compound; symmetry; theory; result
trigonal Sr3ZnTa2O9(01-12) slab; P-3m1, #164; r²SCAN; ionization energy 5.85 eV
trigonal Rh3CuAl2; P-3m1, #164; r²SCAN; magnetic moment per atom 0.00 Bohr magnetons per atom